Computed values

r2SCAN meta-GGA gives a freestanding sheet of SnO (tin monoxide) an ionization potential of 5.67 eV.

DFT-LDA gives a freestanding sheet of WMoS4 (+2% uniaxial strain in its plane, at right angles to a shortest lattice vector) an ionization potential of 6.09 eV.

LAK predicts that a freestanding sheet of Sn2SSe has an ionization potential of 4.24 eV.

HSE06@PBE gives a freestanding sheet of Ge2NI an ionization potential of 5.50 eV.

GGA-PBE predicts that a freestanding sheet of GeSSe (remark: doubtful) has an ionization potential of 5.89 eV.

HSE06@PBE predicts that a freestanding sheet of MoS2 (molybdenum disulfide) has an ionization potential of 6.04 eV.

PBE+SOC gives a sheet of BiSbSTe2 an ionization potential of 5.13 eV.

WC predicts that a sheet of HfSSe (remark: doubtful) has an ionization potential of 5.96 eV.

GGA-PBE gives a freestanding sheet of HfZr2Se6 an ionization potential of 5.73 eV.

DFT-LDA predicts that a freestanding sheet of In2TaNbP4I4 (remark: doubtful) has an ionization potential of 5.72 eV.

HSE06 hybrid DFT predicts that a freestanding sheet of ZrSnSe4 (-1.5% biaxial strain in its plane) has an ionization potential of 6.26 eV.

GGA-PBEsol gives a sheet of Pb2SSe (remark: doubtful) an ionization potential of 4.41 eV.

GGA-PBE gives a freestanding sheet of PbI2 (lead iodide) (+2% biaxial strain in its plane) an ionization potential of 6.54 eV.

GGA-PBEsol gives a sheet of CrI3 an ionization potential of 5.65 eV.

HSE06@PBE predicts that a sheet of BAs has an ionization potential of 5.14 eV.

LAK gives a sheet of Bi2Se3 an ionization potential of 6.33 eV.